formula, space group, system, method, lattice thermal conductivity (a) [W/(m K)], lattice thermal conductivity (b) [W/(m K)], lattice thermal conductivity (c) [W/(m K)]
perovskite GaLuO3, "Pnma, No. 62", at 600 K, DFT (r2SCAN), 3.2, 3.2, 3.4